DFT-r2SCAN predicts that the (101̄1) facet of zirconium beryllium silicide (ZrBeSi) [P6₃/mmc] has a surface energy of 2.34 J/m². DFT-r2SCAN predicts that interstitial C in Zr₈C₄O₃ [C2/m] has a change of the cell's net moment with one C atom added of 0.00 μB. DFT-r2SCAN gives the Fe-Ni compound Fe₇Ni₅ [Cmmm] a shear modulus of 63 GPa and a Young's modulus of 171 GPa. the study of a defect (r2SCAN, against HSE06's band edges) gives interstitial Ag in B4C [Cm] a defect's formation energy in mid-gap, under the growth that favours it of 7.70 eV and an interstitial's formation energy in mid-gap, from its element of 7.70 eV.